## Cs2RbRhO2 (Pnnm)
r²SCAN+rVV10 results
c-axis hole effective mass: 1.1 m₀
hole mass along the a-axis: 14 m₀
hole mass along the b-axis: 19 m₀

## MnFe2Ti3(PO4)6 (P1)
r²SCAN+U results
incompressibility: 128 GPa

## Rb3Mn2PdCl9 (P-3m1)
r²SCAN+U+rVV10 results
splitting between the top valence band and the next same-spin band: 0.00 eV

## NbVW2 (F-43m)
r²SCAN results
first-neighbor distance r(Nb–V): 2.73 angstrom
first-neighbor distance r(Nb–W): 2.73 angstrom
first-neighbor distance r(V–W): 2.73 angstrom